DFT results

rhombohedral Al1 As1 B1 Sb1 in R3m, No. 160 by DFT (PBEsol) => lowest optical phonon at the zone centre (negative if imaginary) 74.93 cm⁻¹